Calculated properties

formula  symmetry  functional  result
Cr3Ni  Cmmm  r2SCAN  real part ε_1 of the complex permittivity for 633 nm light 7.7; Im(ε) at 633 nm 29
Sr3Ir3Zn  Cmcm  r2SCAN  net magnetization 0.03 μ_B/atom
KHoZnSe₃  Cmcm  r2SCAN+rVV10  shortest Zn–Se bond length 2.42 Å; shortest Ho–Se bond length 2.84 Å; shortest K–Se bond length 3.31 Å
IrPd₅  Cmmm  r2SCAN  net magnetization 0.23 μ_B/atom
Cs₂TiI₄Cl₂  C2/m  r2SCAN+rVV10  distance to the convex hull 35 meV per atom; E_coh 3.25 eV/atom; ρ 4.40 g/cm^3; DFT+SOC formation energy -1.588 eV/atom
GaHf3N2  P63/mmc  r2SCAN  width of the energy range where the principal components of Re ε differ in sign 0.00 eV; mean imaginary dielectric constant ε₂ due to interband transitions at wavelengths of 800 to 2500 nm 40
C₁₈H₁₀BF₂N₃  P1̄  r2SCAN+rVV10  theoretical minimum direct energy gap 1.51 eV
Fe₂RhPt₃  Cmmm  r2SCAN  absorptive part of the interband relative permittivity at 0.5 eV 66; absorptive part of the interband relative permittivity at 0.75 eV 53; absorptive part of the interband relative permittivity at 1 eV 50; absorptive part of the interband relative permittivity at 1.25 eV 40; absorptive part of the interband relative permittivity at 1.5 eV 39; absorptive part of the interband relative permittivity at 2 eV 34
vacancy-ordered double perovskite Cs₂SnCl₆  Fm3̄m  r2SCAN+rVV10  avg. Bader vol. (Cs) 35.8 Å³; avg. Bader vol. (Sn) 12.3 Å³; avg. Bader vol. (Cl) 31.1 Å³
SrNi4In2  I4/mcm  r2SCAN  bulk modulus 86 GPa
MnPtGe  P6̄m2  r2SCAN  absorptive part of the interband relative permittivity at 0.5 eV 33; absorptive part of the interband relative permittivity at 0.75 eV 42; absorptive part of the interband relative permittivity at 1 eV 23; absorptive part of the interband relative permittivity at 1.25 eV 17; absorptive part of the interband relative permittivity at 1.5 eV 16; absorptive part of the interband relative permittivity at 2 eV 19
TiTaC  P3m1  r2SCAN  Fermi-level density of states g(E_F) in the presence of SOC 0.68 per eV per atom; spin-orbit-corrected cohesive energy E_coh 7.28 eV/atom